Formula, System, Method, Remark, "Zn 2p BE(defective) − BE(pristine), initial state only, single atom, higher-valued of 2 kinds of site at 4.6 Å from the defect centre [eV]", "Initial-state chemical shift of the sulfur 2p binding energy for one atom 4.6 Å from the centre of the defect, referenced to the perfect lattice [eV]"
cubic ZnS, "sulfur-on-zinc antisite defect, in the q = +2 charge state", r²SCAN, "such values missed their lab check, which had only other elements", 0.57, 0.62